When CrSi2 (C40, P6222) is measured, the band gap is 0.35 eV (single crystal). Within DFT (PBE), CrSi2 (chromium disilicide) (I4/mmm) is found to have a calculated bandgap energy of 0.00 eV.
Within DFT (PBE), HgNi4Ge (P-6m2) is found to have a calculated bandgap energy of 0.00 eV.
Within optB88-vdW, Fe3CoMnNi (P4mm) (remark: doubtful) is found to have a calculated bandgap energy of 0.00 eV.
Within hybrid DFT (HSE06), a nanosheet of NbSI2 is found to have a calculated bandgap energy of 1.29 eV.